formula & space group & method & result \\
\hline
Ba11Te3S6F4 & R-3m & the study of doping limits (r2SCAN+rVV10, against HSE06's band edges) & n-type doping limit below the conduction-band bottom -1.18 eV \\
NaGaTe2 & I-42d & the study of doping limits (r2SCAN+rVV10, against HSE06's band edges) & n-type doping limit below the conduction-band bottom 1.01 eV \\
Sr2OsH6 & Fm-3m & the study of doping limits (r2SCAN, against HSE06's band edges) & n-type doping limit below the conduction-band bottom -0.33 eV; p-type doping limit above the valence-band top 0.69 eV \\
Na2Zn2O3 & P21/c & the study of doping limits (r2SCAN, against HSE06's band edges) & n-type doping limit below the conduction-band bottom -0.38 eV; p-type doping limit above the valence-band top 0.42 eV \\
Ba11Te3Se6F4 & R-3m & the study of doping limits (r2SCAN+rVV10, against HSE06's band edges) & n-type doping limit below the conduction-band bottom -1.28 eV \\
CuGaCl4 & P-42c & the study of doping limits (r2SCAN, against HSE06's band edges) & n-type doping limit below the conduction-band bottom 2.15 eV; p-type doping limit above the valence-band top -0.11 eV; higher doping limit 2.15 eV \\
GaRhCl6 & P4_332 & the study of doping limits (r2SCAN, against HSE06's band edges) & n-type doping limit below the conduction-band bottom -0.14 eV \\
CuH & P63mc & the study of doping limits (r2SCAN, against HSE06's band edges) & n-type doping limit below the conduction-band bottom 0.74 eV; p-type doping limit above the valence-band top -0.76 eV \\
Tl2SnCl6 & Fm-3m & the study of doping limits (r2SCAN+rVV10, against HSE06's band edges) & n-type doping limit below the conduction-band bottom 0.00 eV \\
Ag2CdSiS4 & I-42m & the study of doping limits (r2SCAN, against HSE06's band edges) & n-type doping limit below the conduction-band bottom 0.88 eV; p-type doping limit above the valence-band top 0.31 eV \\
CdSnF4 & C2/c & the study of doping limits (r2SCAN, against HSE06's band edges) & n-type doping limit below the conduction-band bottom 0.90 eV; p-type doping limit above the valence-band top 1.76 eV \\
Na3TlI4 & Cmmm & the study of doping limits (r2SCAN+rVV10, against HSE06's band edges) & n-type doping limit below the conduction-band bottom 1.55 eV; p-type doping limit above the valence-band top -0.25 eV \\
Cd2PI & I-42d & the study of doping limits (r2SCAN+rVV10, against HSE06's band edges) & n-type doping limit below the conduction-band bottom 0.22 eV; p-type doping limit above the valence-band top 0.66 eV \\